Mg₂Au₃Ag₄(1 0 0) surface [C2/m], 8.7 Å thin film by r2SCAN+SOC => DOS within ~0.2 eV of EF 0.297 states/eV per atom
KInTe₂ [I-42d] by SevenNet-0 (machine-learned potential) (remark: doubtful: the cell is unstable against strain in DFT) => bulk modulus B0 16 GPa
MgHfPt₂Sb₂ [I-42d] by LDA (remark: doubtful: it includes the strain energy of another functional's geometry) => ΔEf -0.86 eV per atom
VMo₂ [I4/mmm] by WC => DOS within ~0.4 eV of EF 0.592 states/eV per atom